DFT results

Within DFT (r2SCAN), cubic TaNb6Ga (#200) is found to have a density of states at the Fermi level with spin-orbit coupling of 0.76 per eV per atom.

tetragonal La2AlSi2 (#127) was studied in DFT (r2SCAN), where its formation energy equals -0.68 eV/atom.